Computed values

At the GGA-PBE level, a sheet of Se₄SnTa (-1.5% uniaxial strain along a shortest lattice vector) shows a calculated band gap of 0.00 eV.